DFT results

crystal  system  theory  remark  segregation energy at the most favorable site relative to the corresponding bulk NiAl site, negative if segregating [eV]
interstitial O at the Σ9(221)[1-10] STGB in CsCl-type NiAl  with 1.35 solute atoms per square nanometre  DFT (r2SCAN)  not checked against measurements; a lower structure may exist  -2.00